DFT results

[r2SCAN on r2SCAN+rVV10 geometries] bare NiSi(010), in the setting Pnma, whose b is the shortest axis, surface Ni atom (bonded to 5 Si, and to Ta of the adsorbate; level with the adsorbate-free surface's top heavy atom) beside intact adsorbed TaCl5, coverage 0.89 per nm² (remark: the thin slab distorts; the surface is metastable, as it has a lower form; at best metastable, as a reacted form is lower): atoms-in-molecules (AIM) charge on Ni in the ground state = -0.48 e, QTAIM charge of Ni in the presence of the core hole, including the hole's charge = -0.14 e
[r2SCAN on r2SCAN+rVV10 geometries] clean NiAl(110), surface Ni atom (bonded to H, 6 Al and 4 Ni, and to Si of the adsorbate; level with the adsorbate-free surface's top heavy atom; one of 2 alike) beside intact adsorbed Si2H6, adsorbed at an areal density of 1.08/nm² (remark: partly dissociated, with a bond stretched by over 18%): atoms-in-molecules (AIM) charge on Ni in the ground state = -1.33 e, QTAIM charge of Ni in the presence of the core hole, including the hole's charge = -0.56 e
[r2SCAN] ruthenium monoaluminide (RuAl) in Pm-3m, Ni occupying the Al site at the (110) glide plane, sheared to the top of the [001] slip barrier, (remark: this method probably overstates the magnetism): QTAIM charge of Ni in the site adjacent to the fault plane = 0.02 e, d_min(Ni–X) at the site nearest the fault plane, X = any neighboring atom = 2.408 Å, QTAIM charge of Ni at a site remote from the fault = 0.06 e, nearest-neighbor distance of Ni far from the fault = 2.54 Å